{"formula": "MnFe5GeGa", "sg": "Amm2", "case": "+0.5% [010] uniaxial strain", "xc": "PBEsol", "cell length a [angstrom]": 4.091, "unit-cell edge length b [angstrom]": 5.105, "c [angstrom]": 8.774, "mass density [g/cm³]": 8.636, "average nearest-neighbor distance ⟨d_NN⟩ [angstrom]": 2.460, "shortest Fe–neighbor distance in the first coordination shell [angstrom]": 2.429}
{"formula": "H6VO3F3", "sg": "R3m", "case": "at 3 GPa", "xc": "PBEsol", "cell length a [angstrom]": 7.102, "c [angstrom]": 7.436, "mass density [g/cm³]": 2.484, "average nearest-neighbor distance ⟨d_NN⟩ [angstrom]": 1.195, "shortest H–neighbor distance in the first coordination shell [angstrom]": 1.010, "longest H bond length in the first coordination shell [angstrom]": 1.010}
{"formula": "UCo3", "sg": "R-3m", "case": "+1.5% (0001) biaxial strain", "xc": "PBEsol", "cell length a [angstrom]": 4.782, "c [angstrom]": 23.45, "mass density [g/cm³]": 13.35, "average nearest-neighbor distance ⟨d_NN⟩ [angstrom]": 2.471, "shortest U–neighbor distance in the first coordination shell [angstrom]": 2.746, "longest U bond length in the first coordination shell [angstrom]": 3.286, "experimental value": "unstrained UCo3 (PuNi3 type, R-3m): a = 4.849, c = 24.317 Å (X-ray diffraction)"}
{"formula": "MoRu3", "sg": "Pmm2", "case": "+1% [010] uniaxial strain", "xc": "r2SCAN", "cell length a [angstrom]": 2.743, "unit-cell edge length b [angstrom]": 4.375, "c [angstrom]": 4.705, "mass density [g/cm³]": 11.74, "average nearest-neighbor distance ⟨d_NN⟩ [angstrom]": 2.687, "shortest Ru–neighbor distance in the first coordination shell [angstrom]": 2.681}